Q: What does linear response in r2SCAN give for Zr4GaP in P4/mcc?
A: The electron-phonon coupling constant λ is 0.32.

Task: estimate the linear response in PBEsol result for Sc3TaN4 in Cmmm.
Answer: electron-phonon coupling constant λ 0.47

Task: estimate the linear response in PBEsol result for Nb4SiC2 in Cmcm.
Answer: electron-phonon coupling constant λ 0.40

Q: What does linear response in r2SCAN give for Cu3SbSe4 in I-42m?
A: The electron-phonon coupling constant λ is 0.21.

Q: What does linear response in r2SCAN give for Sr3Ga3Al in Imm2 (spin-orbit: if heavy)?
A: The electron-phonon coupling constant λ is 0.51.

Task: estimate the linear response in r2SCAN result for Zr2V2C3 in C2/m.
Answer: electron-phonon coupling constant λ 0.39

Q: What does linear response in r2SCAN give for ScNiCu in Pnma (spin-orbit: if heavy)?
A: The electron-phonon coupling constant λ is 0.33.

Q: What does linear response in PBEsol give for TaGe in P213?
A: The electron-phonon coupling constant λ is 0.32.

Task: estimate the linear response in PBEsol result for Ba6Pd2Ag in P-31m.
Answer: electron-phonon coupling constant λ 0.20